Within ωB97X-D3(BJ), gaseous NbCl5(py) (name: pentachloro(pyridine)niobium) is found to have a largest chlorine–niobium–nitrogen bond angle of 180 degrees.
Within ωB97X-D3(BJ), gaseous NbCl5(NHMe2) (name: pentachloro(dimethylamine)niobium) is found to have a largest chlorine–niobium–nitrogen bond angle of 174 degrees.